Simulation summary

compound & space group & method & result & measured \\
\hline
ordered RbMg$_{0.5}$Hg$_{0.5}$F$_3$ & #225 & r2SCAN & mean atomic volume 15.7 A^3/atom & - \\
Na3PS4 & P-43m & HSE06 & magnetic moment per atom 0.00 μ_B/atom & - \\
MnRuOsSb & #216 & r2SCAN & mean atomic volume 15.1 A^3/atom & - \\
RbYO$_2$ & #166 & G0W0 from r2SCAN, before the exciton & calculated G0W0 band gap without excitonic effects 6.00 eV & - \\
PdCrTe$_2$ & #164 & r2SCAN & magnetic moment per atom 0.00 μ_B/atom & - \\
CsCuZrSe$_3$ & #63 & HSE06 & ΔH$_f$ -1.32 eV per atom & - \\
Cu$_3$PSeS$_3$ & #31 & r2SCAN+rVV10 & ΔH$_f$ -0.32 eV per atom & - \\
LuOCl & P4/nmm & optB86b-vdW & ΔH$_f$ -3.21 eV per atom & LuOCl (phase not stated): formation enthalpy = -227 kcal/mol (298 K) \\
Ba5Cu2Sb2Te3 & R-3m & r2SCAN & mean atomic volume 36.1 A^3/atom & - \\
ZrCo$_2$NiB$_2$ & #65 & r2SCAN & K$_0$ 255 GPa & - \\
LiScCrSe$_3$ & #182 & r2SCAN+rVV10 & calculated E$_g$ 0.00 eV & - \\
Li$_{10}$Cu$_2$BN$_5$ & #12 & r2SCAN & ΔH$_f$ -0.49 eV per atom & - \\
Hf2Zr2Al3 & P6/mmm & PBE & magnetic moment per atom 0.00 μ_B/atom & - \\
KMgHg$_6$ & #123 & r2SCAN & magnetic moment per atom 0.00 μ_B/atom & - \\
U$_2$Pt & #62 & r2SCAN & mass per unit volume 17.52 g/cm3; E$_{compound}$ − E$_{competing}$ phases 110 meV per atom; crystal binding energy relative to isolated atoms 5.99 eV per atom; N(E$_F$) 0.96 per eV per atom & - \\
Co2FeO3F & Ima2 & r2SCAN+U+rVV10 & maximum on-site magnetic moment 3.90 μ_B; magnetisation μ$_{0M}$ 0.76 T; E(lowest non-FM order) − E(FM) -69 meV per magnetic atom & - \\